DFT results

At the HSE level, Nb substituting for Ti in Ti3Rh2In3 [P-62m] (1 in 9) shows a density of states within about 0.4 eV of the Fermi level of 0.386 states/eV per atom.